First-principles data

[r²SCAN+U] Mg₆ZnFeO₈ (No. 123): volume = 9.5 Å³/atom
[r²SCAN] Pd₂RhTe₄ (No. 12): volume = 22.9 Å³/atom